## β-Si$_{3}$N$_{4}$, Ge in an interstitial position ($\mathrm{Ge_{i}}$), lowest-energy state along the hop path
r²SCAN results
remark: not checked against measurements
minimum principal component of the elastic dipole tensor for q = 0 (positive = expansive): 3.3 eV
middle principal value of the elastic dipole tensor P$_{ij}$ at q = 0 (positive = expands the crystal): 10.1 eV
maximum eigenvalue of the elastic dipole tensor P$_{ij}$ for q = 0 (positive = expansive): 10.1 eV